Computed values

orthorhombic TaW3Mo4Ru4Pt4 (#71)
functional: r2SCAN+SOC
near-Fermi-level density of states (DOS, window half-width ≈ 0.4 eV): 0.591 states/eV per atom

tetragonal La2PdAu3Ge4 (#99), Ag at the Au position (5-fold site), 1 in 12
functional: DFT-r2SCAN
substitution energy E_sub: 0.76 eV

CoPt5 (P4/mmm)
functional: DFT-PBEsol
elastic constant C13: 218.8 GPa
elastic constant C33: 353.5 GPa
elastic constant C44: 86.63 GPa
maximum local spin moment: 1.974 μ_B
Voigt-Reuss-Hill Poisson ratio ν_VRH: 0.358
polycrystalline P-wave velocity: 4.419 km/s

monoclinic Ag2Al(100) surface (#15), 7.1 Å film
functional: EAM (force field)
surface energy σ: 1.09 J/m²

tetragonal LaCoGa6 (#123), neutral La on the Co site, 32-atom cell
functional: DFT-PBEsol
near-Fermi-level density of states (DOS, window half-width ≈ 0.4 eV): 0.420 states/eV per atom

bismuth telluride (Bi2Te3), neutral Te vacancy (site 3 of 3) in a sheet, 30-atom cell, Bi-rich
functional: DFT-PBEsol
E_f: 0.97 eV

monoclinic cadmium metastannate (CdSnO3) (#11), (010) face, 11.4 Å film
functional: DFT-r2SCAN
ionisation energy: 6.04 eV

triclinic Al7P4SbAs2 (#1)
functional: DFT-r2SCAN
cell volume per atom: 22.3 Å^3/atom

Ga5As3Se3 (Pmm2)
functional: PBEsol+D3
computed widest band gap in the vicinity of the Fermi level: 0.370 eV
computed E_gap (HOMO-LUMO): 0.370 eV
measured: Ga2.5As1.5Se1.5 (alloy, sphalerite, F-43m): band gap 1.6 eV (conductivity and Hall vs temperature)

titanium dibromide (TiBr2), vanadium at the Ti position in a sheet, 25% V
functional: DFT-PBEsol
remark: doubtful: the cell's symmetry or starting geometry may have kept it from a lower structure
z_max − z_min of the atomic positions: 3.680 Å
average nearest-neighbor distance at the 8-coordinate dopant site: 2.759 Å
change in the in-plane area per atom: 3.882 %

orthorhombic Mn3Al3Si2Ge (#42)
functional: DFT-PBEsol
remark: doubtful
directional harmonic mean hole mass ⟨1/mh*⟩⁻¹: 1.044 m0

hexagonal FePdNi6 (#187), neutral Ni vacancy (site 1 of 2), 24-atom cell
functional: DFT-HSE06
maximum local spin moment: 3.502 μ_B

MgCdZnSe3 (Cm), neutral Mg vacancy, 36-atom cell
functional: DFT-PBEsol
remark: doubtful: the moment doesn't fit the electron count, so bands are partly filled on this k-mesh
net spin magnetization integrated over the cell: 1.16 μ_B
maximum local spin moment: 0.152 μ_B

monoclinic La4RhIn(001) surface (#15), 5.6 Å film
functional: DFT-PBEsol
near-Fermi-level density of states (DOS, window half-width ≈ 0.2 eV): 1.290 states/eV per atom

tetragonal BaAlSiF(100) surface (#129), 12.6 Å film
functional: DFT-HSE06
computed Eg^dir: 0.256 eV

monoclinic RbSc5Te8 (#12)
functional: SOGGA
remark: doubtful: the gap is so narrow that the bands may be inverted
directional harmonic mean hole mass ⟨1/mh*⟩⁻¹: 0.219 m0

Co2V2O7 (C2/m), (010) surface, 4.2 Å film
functional: PBEsol+DMFT
max. long-lived d moment (PM state): 2.847 μ_B
instantaneous d-shell moment (maximum over sites): 2.878 μ_B

cubic Sc6Ga2N(111) surface (#225), 15.0 Å film
functional: DFT-HSE06
WF: 3.86 eV

NbPt12Zn3 (P4/mmm), Al substituting for Pt (site 1 of 5), 1 in 24
functional: DFT-PBEsol
substitution energy E_sub: -0.16 eV

orthorhombic Mn2Co3Si(010) surface (#65), 6.0 Å film
functional: DFT-PBEsol
WF: 4.82 eV

rhombohedral Y8FeSb3Te4 (#166)
functional: DFT (LDA)
near-Fermi-level density of states (DOS, window half-width ≈ 0.4 eV): 0.573 states/eV per atom

monoclinic monocalcium aluminate (CaAl2O4) (#11), Mo at the Ca position, 1 in 4
functional: DFT-HSE06
computed widest band gap in the vicinity of the Fermi level: 3.382 eV
computed E_gap (HOMO-LUMO): 3.382 eV
net spin magnetization integrated over the cell: 4 μ_B

triclinic In2AlPAs2 (#1), Si at the Al position (next to 4 As), 1 in 4
functional: DFT-r2SCAN
remark: doubtful
net spin magnetization integrated over the cell: 0.274 μ_B
maximum local spin moment: 0.047 μ_B

tetragonal WMoGeSi3 (#123), Ta at the W position (next to 2 Ge and 8 Si), 1 in 8
functional: PET-OMat-S (machine-learned potential)
substitution energy E_sub: -0.39 eV